Computed values

TASK predicts that the (110) surface of AuGeP2 (space group I-42d, no. 122) (5.9 Å thick film) has an electron work function of 5.11 eV.

mBEEF predicts that the (110) surface of L21 ScPd2Al (6.7 Å thick film) has an electron work function of 4.19 eV.

DFT (r2SCAN) predicts that the (010) surface of Fe2PtNi4 (space group Cm, no. 8) (6.4 Å thick film) has an electron work function of 4.34 eV.

DFT-PBEsol predicts that the (100) surface of Ba3Al2Ge2 (space group Immm, no. 71) (6.5 Å thick film) has an electron work function of 2.64 eV.

DFT (r2SCAN) predicts that the (001) surface of Co3Ni (space group Pmmn) (12.8 Å film) has an electron work function of 4.78 eV.

DFT-PBEsol predicts that the (110) surface of CaIrO3 (space group Cmcm, no. 63) (9.0 Å thick film) has an electron work function of 4.82 eV.

r2SCAN+SOC gives the (100) surface of SrAgAl2Si (space group Imm2, no. 44) (6.3 Å thick film) an electron work function of 3.79 eV.

DFT (r2SCAN) predicts that the (010) surface of LiSbS (space group P2_1/m, no. 11) (15.2 Å thick film) has an electron work function of 4.31 eV.

BEEF-vdW predicts that the (10-10) surface of Mg3RhCu2 (space group P-3m1, no. 164) (15.2 Å thick film) has an electron work function of 3.96 eV.

DFT-PBEsol predicts that the (11-20) surface of VCo2NiSi5 (space group P3m1, no. 156) (3.8 Å thick film) has an electron work function of 4.79 eV.

DFT-PBEsol predicts that the (001) surface of Au2Al (space group I4_1/amd, no. 141) (5.7 Å thick film) has an electron work function of 4.91 eV.

vdW-DF2 gives a thin (110)-oriented layer of Ag3CuAl2 (about 9 Å thick, orientation given in the ordered crystal's axes, with gold in place of the outermost silver) an electron work function of 4.47 eV.